## substitutional S on the Si sublattice at the Σ5 (310)/[001] STGB in fluorite NiSi₂, Γ = 1/0.92 atoms/nm²
r2SCAN results
remark: not checked against measurements
min E_seg vs. substitutional solute in bulk NiSi₂ (E_seg < 0: segregation favored): -1.09 eV

## S substituting for Si at the coincidence interface of Si-terminated NiSi2(111) with Ti-terminated TiN(111), one impurity atom per 0.88 nm², near-coincidence match of 7:12 surface cells, in-plane rotation 10.9°, misfit accommodated by straining TiN -2.8% and -2.8%
r2SCAN results
remark: not checked against measurements; an idealized interface, with no sites tried inside the TiN
min E_seg vs. substitutional solute in bulk NiSi₂ (E_seg < 0: segregation favored): -1.49 eV

## Cl substituting for Si at the metastable form of the coincidence interface of Si-terminated NiSi2(111) with O-terminated α-quartz SiO2(0001), one impurity atom per 0.88 nm², near-coincidence match of 7:4 surface cells, in-plane rotation 19.1°, misfit accommodated by straining SiO₂ 2.4% and 2.4%
r2SCAN results
remark: not checked against measurements; an idealized interface, with no sites tried inside the SiO2; the partner has distorted; the clean interface may be only metastable; the solute relaxes over 1 Å off that site
min E_seg vs. substitutional solute in bulk NiSi₂ (E_seg < 0: segregation favored): -3.60 eV